Computed values

Formula  Case  Method  Remark  Molecular adsorption energy (negative if bound) [eV]
dried amorphous SiO2, with strained, exposed Si and 1.4 free OH per nm²  SiH3Cl adsorbed, 1.45 nm² cell  HSE06-D3(BJ)//r2SCAN+rVV10  not checked against measurements; one patch of a glass that a learned potential made; the slab has a lower form  -0.55